1. a-InGaZnO₄, O atom (bonded to 1 In, 1 Ga and 1 Zn; 2.89 Å from the defect) at an O vacancy (charge +2; the missing O was bonded to 1 In, 1 Ga and 1 Zn; nearest metals In at 2.2 Å, Ga at 2.4 Å, Zn at 2.7 Å, Zn at 2.8 Å and In at 3.2 Å): DFT (r2SCAN) (remark: not checked against measurements; a learned potential made the glass; without the cell's charged background, about 0.2 eV higher per unit of positive charge; with the core hole its sign may differ) initial-state contribution to the O 1s binding energy shift from the average over O atoms in the defect-free film 0.32 eV, O 1s binding energy shift without final-state effects, relative to the same atom in the absence of the defect 0.52 eV